{"compound": "SrOs2O6", "space_group": "P-31m", "method": "DFT (PBEsol)", "remark": "doubtful", "average nearest-neighbor distance around Os (CN = 6) [Å]": 1.953}